Computed values

1. the gas-phase reaction Hf(CH3O)3Cp + SiF(OH)(OSiH3)2 → Hf(OSiF(OSiH3)2)(CH3O)3 + CpH, second reactant: a molecular model of a silanol beside a fluoride; surface modeled: silica: transition-state theory with Eckart tunneling on PW6B95-D3(BJ)//ωB97X-D3(BJ) (remark: not checked against measurements) log10 k at 100 °C (high-pressure limit, k in cm³ molecule⁻¹ s⁻¹) -21.8, log10 k at 200 °C (high-pressure limit, k in cm³ molecule⁻¹ s⁻¹) -21.2, log10 k at 300 °C (high-pressure limit, k in cm³ molecule⁻¹ s⁻¹) -20.7, log10 k at 400 °C (high-pressure limit, k in cm³ molecule⁻¹ s⁻¹) -20.3
2. Ni(CO)4* on Al/Ni-terminated NiAl(110) precovered with 4.3 CO/nm², lateral cell area: 0.94 nm²: RPBE//rev-vdW-DF2 (remark: the same calculation in rev-vdW-DF2 missed its lab check on clean surfaces; an adsorbed state may be short-lived; it may split as it lands) E_ads (negative if bound) 1.13 eV, shift in adsorption energy vs. the clean surface (positive if weaker) 0.50 eV